First-principles data

Pt$_{10}$SeS$_{7}$ in P1, No. 1
functional: r2SCAN
calculated energy gap: 0.00 eV

Ba$_{5}$As$_{3}$ in P6$_{3}$/mcm, No. 193, +4.5% (0001) biaxial strain
functional: OFR2
calculated energy gap: 0.00 eV

Ti$_{3}$Ta$_{2}$NbGe$_{4}$ in Amm2, No. 38, +1% (001) biaxial strain
functional: PBEsol
calculated energy gap: 0.00 eV

Ba$_{3}$GeS$_{4}$ in P4/mmm, No. 123, with the lattice vectors of Ba$_{3}$SnS$_{4}$
functional: DD-PBE0
calculated energy gap: 2.00 eV

Ca$_{2}$Ir$_{3}$Pb in R$\bar{3}$m, No. 166
functional: HSE06
calculated energy gap: 0.00 eV

wolframite-type zinc tungsten oxide
functional: HSE06
calculated energy gap: 4.31 eV

Ir$_{3}$Ag$_{2}$Cu$_{2}$ in I4mm, No. 107
functional: r2SCAN
calculated energy gap: 0.00 eV

C$_{12}$H$_{28}$NiP$_{2}$Se$_{4}$ in P2$_{1}$/c, No. 14, 4.5 GPa
functional: r2SCAN
calculated energy gap: 1.33 eV

Ni$_{2}$CuSn in Pmmn, No. 59
functional: HSEsol
calculated energy gap: 0.00 eV

MgTiCl6 in R-3
functional: HSE06
calculated energy gap: 3.20 eV

La$_{2}$Mn$_{2}$O$_{5}$ in Pbam, No. 55, +4.5% [001]/[010] shear strain
functional: HSE06
calculated energy gap: 0.00 eV

V$_{5}$CoSi$_{2}$ in P$\bar{4}$m2, No. 115, +3.6% strain along [110], no Poisson relaxation
functional: LDA
calculated energy gap: 0.00 eV

C$_{4}$H$_{12}$F$_{4}$O$_{2}$Se$_{2}$Sn$_{2}$ in P$\bar{1}$, No. 2, uniaxial [100] strain of +1.2%
functional: HSE06+D3
calculated energy gap: 4.73 eV

Ir$_{3}$Si$_{4}$ in R$\bar{3}$m, No. 166
functional: HSE06
calculated energy gap: 0.00 eV

Cu$_{2}$HgSnSeTe$_{3}$ in Cm, No. 8
functional: r2SCAN
calculated energy gap: 0.00 eV

Cd5HgSTe5 in Pmm2
functional: TPSSh
calculated energy gap: 1.03 eV

RuAg2Cu3 in P3m1
functional: PBEsol
calculated energy gap: 0.00 eV

CdZnO$_{2}$ in I4$_{1}$/amd, No. 141, 2.5 GPa
functional: r2SCAN
calculated energy gap: 0.50 eV

C$_{4}$F$_{6}$ in R$\bar{3}$m, No. 166, (0001) plane strained biaxially by +3%, remaining dimensions unchanged
functional: HISS
calculated energy gap: 8.55 eV

CdHgS$_{2}$ in Pna2$_{1}$, No. 33, -1.5% (001) biaxial strain
functional: DD-r2SCANH+SOC
calculated energy gap: 1.50 eV

HfTiVSe$_{6}$ in Cm, No. 8, +3% strain along [010], no Poisson relaxation
functional: HSE06+D3(BJ)
calculated energy gap: 0.00 eV

Hf5SSe5Te4 in P3m1
functional: r2SCAN
calculated energy gap: 0.00 eV

digallium trisulfide (Ga$_{2}$S$_{3}$) in I4$_{1}$md, No. 109, uniaxial [001] strain of -2%
functional: HSE06
calculated energy gap: 3.80 eV
experiment: unstrained Ga2S3 (Cc): band gap = 3.4 eV

NbSn$_{2}$S$_{3}$Te$_{2}$Se in Cm, No. 8
functional: r2SCAN+D3(BJ)
calculated energy gap: 0.00 eV